At the r2SCAN+rVV10 level, PbS (Cmcm) shows a wavenumber shift per unit pressure of the highest-lying mode of 3.9 cm-1/GPa, a Grueneisen coefficient of the highest-lying vibrational mode of 0.68, a minimum of −∂ln ωi/∂ln V over modes with ωi ≥ 50 cm-1 of -0.8 and a bulk modulus (K) of 38 GPa. In experiments on PbS (Fm-3m), the bulk modulus is 52.8 GPa.
At the r2SCAN+rVV10 level, AgAlSiTe4 (No. 82) shows a wavenumber shift per unit pressure of the highest-lying mode of 8.4 cm-1/GPa, a Grueneisen coefficient of the highest-lying vibrational mode of 0.81, a minimum of −∂ln ωi/∂ln V over modes with ωi ≥ 50 cm-1 of 0.0 and a bulk modulus (K) of 35 GPa.
According to DFT-r2SCAN, RhAs2 (No. 14) has a wavenumber shift per unit pressure of the highest-lying mode of 3.0 cm-1/GPa, a Grueneisen coefficient of the highest-lying vibrational mode of 1.47, a minimum of −∂ln ωi/∂ln V over modes with ωi ≥ 50 cm-1 of 0.4 and a bulk modulus (K) of 146 GPa.
According to DFT-r2SCAN, RbO3 (No. 14) has a wavenumber shift per unit pressure of the highest-lying mode of 3.9 cm-1/GPa, a Grueneisen coefficient of the highest-lying vibrational mode of 0.07, a minimum of −∂ln ωi/∂ln V over modes with ωi ≥ 50 cm-1 of -0.6 and a bulk modulus (K) of 18 GPa.
At the DFT-r2SCAN level, HfMn2 (No. 194) shows a wavenumber shift per unit pressure of the highest-lying mode of 4.1 cm-1/GPa, a Grueneisen coefficient of the highest-lying vibrational mode of 1.20, a minimum of −∂ln ωi/∂ln V over modes with ωi ≥ 50 cm-1 of 0.6 and a bulk modulus (K) of 94 GPa.
According to DFT-r2SCAN, Sr5Al9 (No. 166) has a wavenumber shift per unit pressure of the highest-lying mode of 9.6 cm-1/GPa, a Grueneisen coefficient of the highest-lying vibrational mode of 1.34, a minimum of −∂ln ωi/∂ln V over modes with ωi ≥ 50 cm-1 of 0.8 and a bulk modulus (K) of 46 GPa.
According to DFT-r2SCAN, Ca6RuO8 (Fm-3m) has a wavenumber shift per unit pressure of the highest-lying mode of 2.7 cm-1/GPa, a Grueneisen coefficient of the highest-lying vibrational mode of 0.55, a minimum of −∂ln ωi/∂ln V over modes with ωi ≥ 50 cm-1 of 0.32 and a bulk modulus (K) of 113 GPa.
According to DFT-r2SCAN, Cu2HgSnS4 (No. 121) has a wavenumber shift per unit pressure of the highest-lying mode of 6.8 cm-1/GPa, a Grueneisen coefficient of the highest-lying vibrational mode of 1.41, a minimum of −∂ln ωi/∂ln V over modes with ωi ≥ 50 cm-1 of 0.1 and a bulk modulus (K) of 71 GPa.
At the DFT-r2SCAN level, W3Mo (No. 123) shows a wavenumber shift per unit pressure of the highest-lying mode of 1.7 cm-1/GPa, a Grueneisen coefficient of the highest-lying vibrational mode of 2.04, a minimum of −∂ln ωi/∂ln V over modes with ωi ≥ 50 cm-1 of 1.1 and a bulk modulus (K) of 307 GPa.
At the r2SCAN+rVV10 level, YO(NO3) (No. 54) shows a wavenumber shift per unit pressure of the highest-lying mode of -1.6 cm-1/GPa, a Grueneisen coefficient of the highest-lying vibrational mode of -0.06, a minimum of −∂ln ωi/∂ln V over modes with ωi ≥ 50 cm-1 of -0.06 and a bulk modulus (K) of 58 GPa.
At the DFT-r2SCAN level, Sr2MgGe2O7 (P-421m) shows a wavenumber shift per unit pressure of the highest-lying mode of 8.6 cm-1/GPa, a Grueneisen coefficient of the highest-lying vibrational mode of 0.84, a minimum of −∂ln ωi/∂ln V over modes with ωi ≥ 50 cm-1 of 0.2 and a bulk modulus (K) of 84 GPa.
At the DFT-r2SCAN level, Ba3PtAl10O20 (No. 12) shows a wavenumber shift per unit pressure of the highest-lying mode of 5.3 cm-1/GPa, a Grueneisen coefficient of the highest-lying vibrational mode of 0.74, a minimum of −∂ln ωi/∂ln V over modes with ωi ≥ 50 cm-1 of -0.3 and a bulk modulus (K) of 131 GPa.
According to DFT-r2SCAN, Y5Ge2O12 (C2/m) (remark: In frozen waves, with the same functional and other k-points, the mode nearest to the one at 95 cm⁻¹ lies at 113, so that frequency is doubtful) has a wavenumber shift per unit pressure of the highest-lying mode of 5.1 cm-1/GPa, a Grueneisen coefficient of the highest-lying vibrational mode of 1.25, a minimum of −∂ln ωi/∂ln V over modes with ωi ≥ 50 cm-1 of 0.4 and a bulk modulus (K) of 166 GPa.
At the DFT-r2SCAN level, RbLi7Si2O8 (No. 12) shows a wavenumber shift per unit pressure of the highest-lying mode of 4.2 cm-1/GPa, a Grueneisen coefficient of the highest-lying vibrational mode of 0.31 and a bulk modulus (K) of 69 GPa.
According to DFT-r2SCAN, BiScS2 (R-3m) has a wavenumber shift per unit pressure of the highest-lying mode of 6.1 cm-1/GPa, a Grueneisen coefficient of the highest-lying vibrational mode of 1.10, a minimum of −∂ln ωi/∂ln V over modes with ωi ≥ 50 cm-1 of 0.77 and a bulk modulus (K) of 62 GPa.
According to DFT-r2SCAN, MnP-type PdGe (Pnma) has a wavenumber shift per unit pressure of the highest-lying mode of 2.6 cm-1/GPa, a Grueneisen coefficient of the highest-lying vibrational mode of 1.52, a minimum of −∂ln ωi/∂ln V over modes with ωi ≥ 50 cm-1 of 1.2 and a bulk modulus (K) of 137 GPa.